compound & space group & system & method & result \\
\hline
ZnB2C8N8 & - & 2D form & PBEsol & electron affinity 4.6 eV \\
Ba2CdSb2 & Ibam, No. 72 & neutral Cd vacancy, 30-atom cell & r2SCAN & calculated widest band gap in the vicinity of the Fermi level 0.643 eV; calculated E_gap (HOMO-LUMO) 0.000 eV \\